{"compound": "TiW3CN3", "space_group": "Pmm2", "method": "r2SCAN-L", "atomic volume [Å³/atom]": 10.2}
{"compound": "Zn2SnO4", "space_group": "Pbam", "method": "r2SCAN+rVV10", "atomic volume [Å³/atom]": 11.4}